{"formula": "SnGe3Se3Te", "sg": "Amm2", "case": "+2% biaxial strain in the (100) plane, other dimensions held", "xc": "HSE", "theoretical E_g [eV]": 0.54}
{"formula": "CdZnGeO4", "sg": "P2/m", "xc": "BLYP+D3", "theoretical E_g [eV]": 1.02}
{"formula": "CaCoS2O8", "sg": "C2/m", "xc": "evGW@r²SCAN", "theoretical E_g [eV]": 7.99}
{"formula": "Zr4CN3", "sg": "Cmmm", "xc": "HSE", "theoretical E_g [eV]": 0.00}
{"formula": "B20 MnSi", "case": "(110) in-plane biaxial strain of -1%", "experiment": "unstrained MnSi (P213): band gap = 0 eV (a metal, no gap)", "xc": "r²SCAN", "theoretical E_g [eV]": 0.00}
{"formula": "IrCoCu2Al6", "sg": "P3m1", "xc": "HSE", "theoretical E_g [eV]": 0.00}
{"formula": "HfTiZr2O2", "sg": "P1", "xc": "EV93", "theoretical E_g [eV]": 0.00}
{"formula": "GeCl3", "sg": "R-3", "case": "at 2 GPa", "xc": "PBEsol0", "theoretical E_g [eV]": 5.60}
{"formula": "KUCuS3", "sg": "Cmcm", "case": "+1.5% uniaxial strain along [001], other dimensions held", "xc": "r²SCAN", "theoretical E_g [eV]": 0.00}
{"formula": "Ca2TiO4", "sg": "P4122", "xc": "r²SCAN", "theoretical E_g [eV]": 3.71}
{"formula": "Pt2Ni3Pb4", "sg": "P3m1", "case": "-2.25% biaxial strain in (0001), no Poisson relaxation", "xc": "HSE", "theoretical E_g [eV]": 0.00}
{"formula": "CsRbH2Cl4", "sg": "I422", "case": "at 1 GPa", "xc": "HSE", "theoretical E_g [eV]": 6.82}
{"formula": "Fe3CoNi4", "sg": "C2/m", "case": "on the lattice of Fe3CoPd4", "xc": "GGA-PBEsol", "theoretical E_g [eV]": 0.00}
{"formula": "WCu3Al2", "sg": "P63/mmc", "xc": "GAM", "theoretical E_g [eV]": 0.00}
{"formula": "ZnHg3STe3", "sg": "Pmm2", "xc": "MVS", "theoretical E_g [eV]": 0.92}
{"formula": "Zr4Ag3Pt5Sn4", "sg": "P-43m", "xc": "HSE", "theoretical E_g [eV]": 0.00}
{"formula": "La2PtAs2", "sg": "P63/mmc", "xc": "HSE", "theoretical E_g [eV]": 0.00}
{"formula": "Mg2SiS4", "sg": "P-3m1", "case": "[11-20] axis strained uniaxially by -1%", "xc": "HSE", "theoretical E_g [eV]": 3.37}
{"formula": "Ag5Li3", "sg": "P4/mmm", "xc": "GGA-PBEsol", "theoretical E_g [eV]": 0.00}
{"formula": "V5Se2", "sg": "I4/mmm", "xc": "r²SCAN+D3(BJ)", "theoretical E_g [eV]": 0.00}
{"formula": "LaSn2TaO6", "sg": "Fm-3m", "xc": "SCAN+rVV10", "theoretical E_g [eV]": 1.50}
{"formula": "InFeB2O6", "sg": "R-3", "case": "all spins aligned parallel", "xc": "LDA+U", "theoretical E_g [eV]": 1.65}
{"formula": "C20H12Br2N4O4", "sg": "Cc", "xc": "PBEsol0", "theoretical E_g [eV]": 2.99}
{"formula": "Ag2O3", "sg": "Fdd2", "xc": "OFR2", "theoretical E_g [eV]": 0.57}
{"formula": "Sr2CuP2O8", "sg": "C2/m", "xc": "HSE", "theoretical E_g [eV]": 3.08}
{"formula": "Pd4Cd3", "sg": "R-3", "xc": "HSE", "theoretical E_g [eV]": 0.00}
{"formula": "antiperovskite Ba3SnO", "xc": "r²SCANh+SOC", "theoretical E_g [eV]": 0.55}
{"formula": "C6H23N3NiO7S", "sg": "P-1", "xc": "rVV10", "theoretical E_g [eV]": 1.32}
{"formula": "RbScHf2O6", "sg": "P4/mmm", "xc": "HSE", "theoretical E_g [eV]": 2.98}
{"formula": "MgPbSSe", "sg": "P-6m2", "case": "+0.8% biaxial strain in the (0001) plane", "xc": "GW (G0W0 from PBE)", "theoretical E_g [eV]": 1.10}
{"formula": "Hf2TiPd4P4", "sg": "Pm", "case": "on the lattice of Hf2TiPd4As4", "xc": "HSE", "theoretical E_g [eV]": 0.00}
{"formula": "C17H10FN3O2", "sg": "P-1", "case": "at 3 GPa", "xc": "DD-r²SCANH", "theoretical E_g [eV]": 3.85}